First-principles data

LAK on r2SCAN geometries predicts that a Zn atom (bonded to 4 O; 3.51 Å from the defect) at an O vacancy (charge 0; the missing O was bonded to 2 In and 1 Zn; nearest metals In at 1.6 Å, In at 1.9 Å, Zn at 3.4 Å, Zn at 3.4 Å and Zn at 3.5 Å) in low-density amorphous structure of InGaZnO$_4$ at 5.53 grams per cubic centimetre (remark: such values missed their lab check; a learned potential made the glass) has a ⁶⁷Zn quadrupolar coupling constant C_Q of -12.4 MHz.